HSE06 predicts that Ge on Al's site next to La on Al's site in alpha-Al2O3 (R-3c) (charge 0, spin 1/2, about C1 symmetry, nucleus: Al with 6 O at 1.80 to 2.01 Å, 3.03 Å from the atom with the most spin) (remark: this charge is never the stable one; the isotropic part lacks core polarization) has a principal ²⁷Al hyperfine value (smallest in size) of -3.06 MHz, a principal ²⁷Al hyperfine value (middle in size) of -4.31 MHz and a principal ²⁷Al hyperfine value (largest in size) of -4.65 MHz.